RPBE//rev-vdW-DF2 gives the loss of one H atom from adsorbed H2O to the Mo(110) surface, leaving OH* and H*, at a N(CH3)2 precoverage of 4.5 per nm² (1.12 nm² cell) (remark: the layer rearranges into a higher form than its reference, and a lower one may exist; any barrier to entering the layer is left out) an apparent activation energy relative to the gas-phase reactant of 0.80 eV.
optB88-vdW//rev-vdW-DF2 predicts that the reaction Ni(tmeda)Cl2* → Ni(tmeda)Cl* + Cl* on Al/Ni-terminated NiAl(110) precovered with 21.9 Ni per nm² (1.64 nm² cell, tmeda: tetramethylethylenediamine) (remark: the same calculation in rev-vdW-DF2 missed its lab check on clean surfaces' barriers; further bonds break past the saddle) has an apparent activation energy relative to the gas-phase reactant of -2.70 eV and a ΔETS relative to the clean surface (gas-phase reference for both) of -1.19 eV.
RPBE//rev-vdW-DF2 predicts that the reaction Ir(CH2CHCHCH2)(Cp)* → Ir(cyclo[CCHCHCHCH])(CH2CHCHCH2)* + H* on Ir(211) precovered with 7.7 O per nm² (1.82 nm² cell) has an apparent activation energy relative to the gas-phase reactant of 2.03 eV and a ΔETS relative to the clean surface (gas-phase reference for both) of 3.52 eV.
rev-vdW-DF2 predicts that the reaction Rh(hfac)(CO)2* → Rh(hfac)(CO)* + CO* on Rh(111) precovered with 11.4 Al per nm² (1.57 nm² cell, hfac: hexafluoroacetylacetonate) (remark: this method missed its lab check on clean surfaces' barriers; the layer has a lower arrangement that the search missed; the surface itself rearranges; the search may have missed a lower arrangement of the layer) has an apparent activation energy relative to the gas-phase reactant of -4.79 eV.
RPBE//rev-vdW-DF2 predicts that the surface reaction SiCl4_ad → SiCl3_ad + Cl_ad on Si-terminated CoSi2(111) in the presence of 5.4 coadsorbed Co per nm² (1.12 nm² cell) (remark: the program warned about an electronic state; the saddle is mainly another motion than the bond's breaking) has an apparent activation energy relative to the gas-phase reactant of 0.43 eV.
rev-vdW-DF2 predicts that the reaction Ru(hfac)2(CO)2* → Ru(hfac)(CO)2* + hfac* on Ru(0001) precovered with 0.6 hfac per nm² (1.59 nm² cell, hfac: hexafluoroacetylacetonate) (remark: this method missed its lab check on clean surfaces' barriers; any barrier to entering the layer is left out; DFT didn't follow the whole path) has an apparent activation energy relative to the gas-phase reactant of -2.28 eV.